Computed values

* cadmium nickel oxide (CdNi7O8) (Amm2): PBE+U maximum spin magnetic moment on a single atom 1.800 μB
* Sr2BiNbO6 (Amm2): SevenNet-0+D3(BJ) (machine-learned potential) min. optical phonon freq. at Γ (imag. as negative) 29.57 1/cm
* intermetallic GaCu (P3m1): DFT-PBE c-axis resistivity–mean free path product 10.20 10⁻¹⁶ Ω m²
* GeSiC2 (P3m1): DFT-PBE volume 11.4 A^3/atom